DFT results

Compound	System	Functional	Remark	Resonance frequency for phonon scattering [THz]
3C-SiC	Hf replacing C (Hf_C), charge +2, Hf relaxed off the site, like an interstitial beside a vacancy	PBEsol (partly with r2SCAN force constants) + T-matrix	not checked against measurements; the defect's scattering is probably a little low; a weak resonance can come from the cell's size; from a small supercell, whose images affect the defect strongly	3.5